Simulation summary

Rh(hfac)(CO)2/H2O thermal ALD process for Rh on Rh(100), doses: 10 Pa for 2 s then 100 Pa for 10 s, with 5 s purges, hfac: hexafluoroacetylacetonate by a mean-field microkinetic model on RPBE//rev-vdW-DF2 (worse than guessing on published processes) (remark: this model missed its lab check; the model has no sink for the precursor's carbon, so any that stays limits growth; saturation is unsure, as dense layers rebuild the surface) => T_low of the atomic layer deposition window, scanned from 50 to 400 °C 300 °C